{"compound": "Cu", "space_group": "Fm-3m", "system": "triangular 6-atom Cu island on the (111) surface, unreconstructed, one layer high on the crystal's own sites, 6×6 cell, bounded by A steps (square microfacets)", "method": "DFT-PBEsol", "work function [eV]": 4.60}
{"compound": "Ir", "space_group": "Fm-3m", "system": "cleavage through a sheet of interstitial H in the (100) plane, 27.08 H per nm² or 2 per primitive cell of the plane, neutral cell, cut between atomic planes 1.92 Å apart, with H on the relaxed surface after cleaving", "method": "DFT (r2SCAN)", "work function (of the face with H) [eV]": 5.64}
{"compound": "(301)-oriented W surface", "space_group": "#229", "system": "off-cut from (100), not reconstructed", "method": "LDA on rescaled PBEsol geometries", "remark": "not checked against measurements", "work function [eV]": 4.37, "measured": "W (bcc, Im-3m): work function 4.5 eV"}
{"compound": "palladium silicide (PdSi)", "space_group": "#62", "system": "(101) facet, MnP-type, lattice axes b < a < c, slab thickness 16.5 Å, relaxed 1×1, cut between layers separated by 0.85 Å, Si outermost on each side", "method": "DFT (r2SCAN)", "work function [eV]": 5.01}